Pt2Pd3Ge2Sn3 (P3m1, No. 156) by DFT (r2SCAN) → ρ 9.986 g cm⁻³, mean NN distance 2.608 Å, lattice parameter a 4.091 Å, unit-cell parameter c 13.89 Å, mean distance between the Sn site and its first-shell neighbors 2.775 Å
GaAlN2 (Cm) by DFT (r2SCAN) → directional harmonic mean hole mass ⟨1/m_h*⟩⁻¹ 0.630 m_e
ScInGa2O6 (R3) by DFT (PBE) → calculated direct gap E_g,dir 2.632 eV
FeIr6Co (P4/mmm, No. 123) by DFT (PBE) (remark: not the ground state; doubtful) → magnetic moment per atom 0.09 μB per atom